Simulation summary

* Sr$_3$MnFeO$_7$ in I4mm: HSE06 density of states within about 0.4 eV of the Fermi level 0.069 states/eV per atom, largest spin moment on one atom 3.548 μB